{"formula": "MnRhPdSn", "sg": "I-4m2", "xc": "r2SCAN", "N(EF) with SOC [per eV per atom]": 0.36}
{"formula": "Ba₃Pd₄Bi₂Sb₂", "sg": "P3̄m1", "xc": "r²SCAN+rVV10", "N(EF) with SOC [per eV per atom]": 0.51}
{"formula": "Ti₃NiIr₂Zn₂Al", "sg": "Amm2", "xc": "r2SCAN", "N(EF) with SOC [per eV per atom]": 0.64, "cohesive energy including spin-orbit coupling [eV atom⁻¹]": 4.87}
{"formula": "Y₁₀Bi₃Te₃", "sg": "P6̄2m", "xc": "r²SCAN+rVV10", "N(EF) with SOC [per eV per atom]": 0.46}
{"formula": "CaMgAu₂Ga₂", "sg": "P3̄m1", "xc": "r2SCAN", "N(EF) with SOC [per eV per atom]": 0.35}
{"formula": "La₂CoPt₃As₄", "sg": "P4̄m2", "xc": "r2SCAN", "N(EF) with SOC [per eV per atom]": 0.23}
{"formula": "TaNbSi", "sg": "Fmmm", "xc": "r2SCAN", "N(EF) with SOC [per eV per atom]": 0.45, "cohesive energy including spin-orbit coupling [eV atom⁻¹]": 6.80}
{"formula": "LaAu₅Ga₂Sn", "sg": "P4/mmm", "xc": "r2SCAN", "N(EF) with SOC [per eV per atom]": 0.38}